According to N12, the silver copper indium telluride AgCuIn2Te4 (I-42m, tetragonal) (-2% biaxial strain parallel to (001)) has an E_strain of 4.377 meV/atom and a half-trace of the in-plane stress tensor (compression negative) of -1.060 GPa.